First-principles data

Hf₄ZrCN₄ [R3m, no. 160], -2% biaxial strain in the (0001) plane
functional: GGA-PBE
length of lattice vector a: 3.169 Å
c-axis lattice parameter: 40.21 Å
ρ: 12.44 g/cm³
average nearest-neighbor distance: 2.256 Å
minimum distance from N to its nearest neighbors: 2.233 Å
largest N–ligand distance in the first coordination shell: 2.299 Å

ScBa2Cu3O7 [Pmmm], at 2 GPa
functional: GGA-PBEsol
length of lattice vector a: 3.708 Å
b-axis length: 3.806 Å
c-axis lattice parameter: 11.32 Å
ρ: 6.466 g/cm³
average nearest-neighbor distance: 2.034 Å
minimum distance from Cu to its nearest neighbors: 1.856 Å

CsYCoF₆ [P2₁/m, no. 11]
functional: PBE+U
length of lattice vector a: 6.985 Å
b-axis length: 6.157 Å
c-axis lattice parameter: 7.730 Å
lattice angle β of the conventional cell: 114.2 degrees

Ge₂HfN₄ [Pm, no. 6], +1.5% biaxial strain in the (010) plane
functional: GGA-PBEsol
length of lattice vector a: 8.228 Å
b-axis length: 3.173 Å
c-axis lattice parameter: 8.430 Å
ρ: 6.379 g/cm³
average nearest-neighbor distance: 1.890 Å
minimum distance from N to its nearest neighbors: 1.851 Å

Zr4WC5 [R-3m], -1% biaxial strain in the (0001) plane
functional: r²SCAN
length of lattice vector a: 3.241 Å
c-axis lattice parameter: 40.41 Å
ρ: 8.250 g/cm³
average nearest-neighbor distance: 2.288 Å
minimum distance from C to its nearest neighbors: 2.220 Å
largest C–ligand distance in the first coordination shell: 2.343 Å

K₃Cl₂I [P-6m2, no. 187], at 6 GPa
functional: LDA
length of lattice vector a: 4.003 Å
c-axis lattice parameter: 11.40 Å
ρ: 3.307 g/cm³
average nearest-neighbor distance: 2.945 Å
minimum distance from I to its nearest neighbors: 3.175 Å
largest I–ligand distance in the first coordination shell: 3.175 Å

CaIrS₂O [Cmcm, no. 63], at 10 GPa
functional: r²SCAN
length of lattice vector a: 3.554 Å
b-axis length: 10.69 Å
c-axis lattice parameter: 7.856 Å
ρ: 6.953 g/cm³
average nearest-neighbor distance: 2.231 Å
minimum distance from Ir to its nearest neighbors: 2.133 Å

CdZnSeTe [R3m]
functional: r²SCAN
length of lattice vector a: 4.333 Å
c-axis lattice parameter: 21.18 Å
ρ: 5.560 g/cm³
average nearest-neighbor distance: 2.553 Å

ordered Hf₀.₅Ti₀.₅Se₂ [P-3m1, no. 164], +2% uniaxial strain along [11-20]
functional: r2SCAN+D3(BJ)
length of lattice vector a: 3.660 Å
c-axis lattice parameter: 12.15 Å
ρ: 6.313 g/cm³
average nearest-neighbor distance: 2.602 Å
minimum distance from Se to its nearest neighbors: 2.566 Å
largest Se–ligand distance in the first coordination shell: 2.654 Å

Ni3Cu3Sn2 [Pmm2], -1% uniaxial strain along [001]
functional: GGA-PBEsol
length of lattice vector a: 4.281 Å
b-axis length: 5.373 Å
c-axis lattice parameter: 4.522 Å
ρ: 9.644 g/cm³
average nearest-neighbor distance: 2.555 Å
minimum distance from Ni to its nearest neighbors: 2.526 Å

CdZn₂SSe₂ [Cm, no. 8], -1% uniaxial strain along [100]
functional: GGA-PBE
length of lattice vector a: 13.43 Å
b-axis length: 4.070 Å
c-axis lattice parameter: 5.813 Å
ρ: 4.989 g/cm³
average nearest-neighbor distance: 2.435 Å
minimum distance from Cd to its nearest neighbors: 2.562 Å

CdZn₆O₇ [Imm2, no. 44], +2.4% biaxial strain in the (010) plane
functional: GGA-PBEsol
length of lattice vector a: 3.339 Å
b-axis length: 22.50 Å
c-axis lattice parameter: 4.723 Å
ρ: 5.772 g/cm³
average nearest-neighbor distance: 1.999 Å
minimum distance from O to its nearest neighbors: 1.969 Å

PtNi₃Si₄ [R3, no. 146]
functional: GGA-PBEsol
length of lattice vector a: 6.494 Å
c-axis lattice parameter: 7.902 Å
ρ: 8.346 g/cm³
average nearest-neighbor distance: 2.362 Å

BiVC₂ [P3m1, no. 156]
functional: PBE+D3(BJ)
length of lattice vector a: 3.453 Å
c-axis lattice parameter: 18.10 Å
ρ: 7.566 g/cm³
average nearest-neighbor distance: 2.092 Å

HfMoCN [P3m1, no. 156]
functional: GGA-PBEsol
length of lattice vector a: 2.996 Å
c-axis lattice parameter: 5.513 Å
ρ: 11.64 g/cm³
average nearest-neighbor distance: 2.182 Å
minimum distance from Mo to its nearest neighbors: 2.145 Å
largest Mo–ligand distance in the first coordination shell: 2.181 Å

Ti₂NbN₃ [Immm, no. 71], +1% biaxial strain in the (100) plane
functional: GGA-PBE
length of lattice vector a: 3.017 Å
b-axis length: 4.355 Å
c-axis lattice parameter: 9.261 Å
ρ: 6.294 g/cm³
average nearest-neighbor distance: 2.135 Å
minimum distance from N to its nearest neighbors: 2.121 Å